Simulation summary

According to r2SCAN, Au₂PtPd₂ [#12] has a density of electronic states at εF of 0.99 per eV per atom. According to r²SCAN+rVV10, Pu₃Cs₃SbS₈ [#166] has an E_form of -1.6 eV/atom. According to r2SCAN, Al₂RuCo [#123] has a Co 3d electron count per atom (filled states) of 8.0, a band center ε_3d − EF of occupied Co states of -1.64 eV, a Ru 4d electron count per atom (filled states) of 7.7, a band center ε_4d − EF of occupied Ru states of -2.21 eV, an Al 3p electron count per atom (filled states) of 2.1 and a band center ε_3p − EF of occupied Al states of -3.90 eV. According to r²SCAN+rVV10, NbRaRbS₄ [#11] has a density-of-states mass of conduction electrons of 1.8 mₑ, an effective density of states in the conduction band at 300 K of 5.8e+19 cm^-3, an energy of the next conduction band above the lowest one of 0.25 eV, a hole mass of 1.9 mₑ, a density-of-states mass md* for holes of 4.1 mₑ and a hole effective density of states (Nv) at 300 K of 2.1e+20 cm^-3. According to r2SCAN, ScKSeS [#160] has a hole effective mass in the ab plane of 0.48 mₑ and a mh* along c of 4.6 mₑ. According to r²SCAN+U, Mg2Mo3O8 [P63mc] has a density-of-states mass of conduction electrons of 17 mₑ, an effective density of states in the conduction band at 300 K of 1.7e+21 cm^-3, an energy of the next conduction band above the lowest one of 0.00 eV, a hole mass of 18 mₑ, a density-of-states mass md* for holes of 24 mₑ and a hole effective density of states (Nv) at 300 K of 2.9e+21 cm^-3. At the r²SCAN+rVV10 level, Bi₂In₆Rh [#189] shows a free-carrier plasma frequency of 5.00 eV, a vF,rms of 7.90 ×10⁵ m/s, a ρ0λ product of 16.2 ×10⁻¹⁶ Ω m², a lowest free-carrier plasma energy of 4.95 eV, a Drude plasma energy (maximum over directions) of 5.10 eV and a resistivity–mean free path product along the best axis of 15.6 ×10⁻¹⁶ Ω m². At the r2SCAN level, YNiPdGe2 [I-4m2] shows an E_form of -0.7 eV/atom.